harmonic transition-state theory on r2SCAN+rVV10//rev-vdW-DF2 run on *CH₂CO → *CH₂C + *O over Mo(321) (remark: the same calculation in rev-vdW-DF2 missed its lab check on barriers) finished: log10 k_fwd (s⁻¹) at 200 °C = 9.5, log10 k_fwd (s⁻¹) at 300 °C = 10.2, log10 k_fwd (s⁻¹) at 400 °C = 10.6, log10 of the reverse rate coefficient in s⁻¹ per surface site at 300 °C, for unit coverages of the reacting species = -5.5, log₁₀ of the surface reaction probability per collision from the gas phase at 300 °C = 0.0
r2SCAN run on amorphous indium gallium zinc oxide with an atomic ratio of In:Ga:Zn = 4:2:3, Zn atom (bonded to 5 O; 3.33 Å from the defect) at an O vacancy holding one H (charge -1; as H on metal; the missing O was bonded to 2 In and 1 Zn; nearest metals In at 1.7 Å, In at 2.1 Å, Zn at 2.1 Å, In at 3.4 Å and In at 3.5 Å) (remark: not checked against measurements; a learned potential made the glass; metals trap two of the electrons, and in HSE06 such forms are almost never as stable as charge +1; without the cell's charged background, about 0.2 eV higher per unit of positive charge; with the core hole its sign may differ) finished: Zn 1s binding energy shift without final-state effects, relative to the Zn average in the defect-free film = -0.06 eV, initial-state Zn 1s core-level binding energy shift relative to the same atom in the defect-free structure = 0.04 eV
r2SCAN+rVV10 run on unsupported (011) nanosheet comprising 12 cationic layers of orthorhombic Pca21-ZrO₂, polarization along the c axis, (1×2) surface cell, 1 O²⁻ added to the positive side and 1 removed from the negative side per 76 Å² (remark: not checked against measurements) finished: average Bader charge on the cations of cation plane 1, counting from the surface with positive polarization charge = 2.60 e, average Bader charge on the cations of cation plane 2, counting from the surface with positive polarization charge = 2.66 e, average Bader charge on the cations of cation plane 3, counting from the surface with positive polarization charge = 2.68 e, average Bader charge on the cations of cation plane 4, counting from the surface with positive polarization charge = 2.68 e, average Bader charge on the cations of cation plane 5, counting from the surface with positive polarization charge = 2.68 e, average Bader charge on the cations of cation plane 6, counting from the surface with positive polarization charge = 2.68 e
scalar-relativistic CCSD(T) run on pair of neutral Fe atoms in vacuum, most stable electronic state found within the spin-unrestricted approach (remark: unlike r2SCAN's) finished: difference between the numbers of majority- and minority-spin electrons at 0.35 Å = 0.00, difference between the numbers of majority- and minority-spin electrons at 1.2 Å = 2, difference between the numbers of majority- and minority-spin electrons at 1.3 Å = 0.00
r2SCAN+rVV10 run on bare RuAl(110), C atom (bonded to 2 H and 2 C; C-C 1.48 to 1.52 Å) of intact adsorbed Ru(EtCp)2, coverage 1.00 per nm² (remark: partly dissociated, with a bond stretched by over 18%; at best metastable, as a reacted form is lower) finished: minimum C–H bond length = 1.10 Å, longest C–H bond = 1.14 Å, height along the surface normal, measured from the adsorbate-free slab's topmost heavy atom = 2.7 Å
r2SCAN+rVV10 run on coherent epitaxial Nb film on Ti(0001), 1 ML film (remark: the slab's magnetism may be an artefact) finished: E_vac − E_F = 4.90 eV, shortest distance between the first layer and substrate Ti atoms = 2.73 Å, surface-layer spin moment per atom, magnitude, from Hirshfeld analysis = 0.00 μ_B, d-band center of the topmost atomic layer (E_F = 0) = 0.96 eV
rev-vdW-DF2 run on Ti(CH3CH(CH3)O)4 adsorbed on Si-terminated C54-TiSi2(111) precovered with 17.6 Ti per nm², slab cell with a surface area of 1.82 nm² (remark: an adsorbed state may be short-lived) finished: shortest Ti(adsorbate)–Ti(surface) bond length = 2.66 Å, shortest interfacial O–Ti bond, adsorbate O to surface Ti = 2.02 Å, shortest interfacial C–Ti bond, adsorbate C to surface Ti = 2.67 Å, largest C-C bond length inside the adsorbate = 1.53 Å, maximum Ti–O bond distance in the adsorbate = 2.22 Å, maximum C–O bond distance in the adsorbate = 1.46 Å
rev-vdW-DF2 run on *SiH₂N(CH₃)₂ → *SiHN(CH₃)₂ + *H over W(110) (remark: not checked against measurements) finished: reaction energy E_rxn, non-interacting separate adsorbates = -0.33 eV
r2SCAN+rVV10 run on single Si atom on freestanding 1L h-BN with one V_N defect, permeation TS, relaxed defect asymmetric about the sheet plane, one side designated upper finished: height above the sheet's mid-plane = 0.11 Å, net Bader charge of silicon = 2.07 e, magnetic moment in the PAW sphere of Si = 0.21 μB, minimum Si(guest)–B(sheet) distance = 1.79 Å, maximum atomic displacement Δr_max within the membrane = 0.93 Å, host-sheet strain energy E_strain = 4.11 eV
r2SCAN run on amorphous indium gallium zinc oxide with an atomic ratio of In:Ga:Zn = 5:1:3, O atom (bonded to 2 Ga and 2 Zn at 1.87 to 2.27 Å), undefected host, quenched structure no. 2 (remark: such values missed their lab check; a learned potential made the glass) finished: ¹⁷O quadrupole coupling C_Q (eQV_zz/h) = 3.23 MHz, electric field gradient asymmetry parameter = 0.81
r2SCAN+rVV10 run on otherwise H-covered diamond(001)-2×1, reaction CH3* → CH2* + H* (decomposition of an adsorbed fragment; the group's H moves to a surface C atom that is bonded to its site) at the two atoms of one dimer (C-CH3 and bare C), in-plane supercell area 1.01 nm² finished: ZPVE correction to the activation barrier = -0.16 eV, ΔE_ZPE of the reaction = -0.06 eV
r2SCAN run on fcc Ir, substitutional S (remark: the same calculation in PBEsol missed its lab check) finished: lowest principal elastic dipole moment (positive sign: defect expands the lattice) = 5.0 eV, intermediate eigenvalue of the elastic dipole tensor (positive for lattice expansion) = 5.0 eV, largest principal value of the elastic dipole tensor (positive for lattice expansion) = 7.3 eV
r2SCAN run on melt-quenched amorphous InGaZnO₄ (quench rate 3 K/ps), H atom (of a hydroxyl; nearest O at 0.997 and 1.60 Å; its O has Zn at 1.88 Å (which has 4 O), In at 2.20 Å (6 O)) at an O vacancy holding two H (charge +2; as one H on metal and a hydroxyl; the missing O was bonded to 1 In, 1 Ga and 2 Zn; nearest metals Ga at 1.9 Å, Zn at 2.1 Å, Zn at 2.5 Å, In at 2.6 Å and Ga at 3.5 Å) (remark: such values missed their lab check, which had only other elements; a learned potential made the glass; includes a lasting rearrangement of the glass) finished: C_Q (e²qQ/h) of ²H = 0.196 MHz, electric field gradient asymmetry parameter = 0.04
ωB97M-V//PBE0-D3(BJ) run on gas-phase reaction Co(EtCp)2 → Co(cyclo[C(CH2)CHCHCHCH])(EtCp) + CH3 (remark: not checked against measurements; a ground state's spin is unsure) finished: 298 K enthalpy of reaction = 290.5 kJ/mol
r2SCAN run on amorphous indium gallium zinc oxide with an atomic ratio of In:Ga:Zn = 1:1:4, O atom (neighbours Zn at 1.88 Å (which has 4 O), Zn at 1.92 Å (4 O), In at 2.27 Å (6 O), Zn at 2.47 Å (4 O); 2.57 Å from the defect) at an O vacancy holding one H (charge -1; as H on metal; the missing O was bonded to 4 Zn; nearest metals Zn at 1.1 Å, Zn at 1.6 Å, Zn at 2.2 Å, Zn at 3.2 Å and Zn at 3.3 Å) (remark: not checked against measurements; a learned potential made the glass; metals trap two of the electrons, and in HSE06 such forms are almost never as stable as charge +1; includes a lasting rearrangement of the glass; without the cell's charged background, about 0.2 eV higher per unit of positive charge; with the core hole its sign may differ) finished: O 1s binding energy shift without final-state effects, relative to the O average in the defect-free film = -0.63 eV, initial-state O 1s core-level binding energy shift relative to the same atom in the defect-free structure = -0.89 eV
r2SCAN-D4/SMD//B3LYP-D4 run on aqueous-phase Al–O bond scission by HF + H₃O⁺ in the Al₂O₃ model cluster AlF₂(H₂O)-OAl(OH)₂(H₂O), route starting with metal binding of the new group, in 1 M pre-associated etchant with 3 extra explicit solvent waters (remark: this method missed its lab check; the change with temperature is unreliable; the metal has fewer neighbors than in many solids, so may react far more easily than its film; the metal may hold too few waters; ωB97M-V's barriers on metals are below measured ones; forms with a further bridge, which can be much lower, were left out) finished: log10 of the per-bond transition state theory rate in s⁻¹ at 80 °C with 1 M preformed etchant complex = 6.8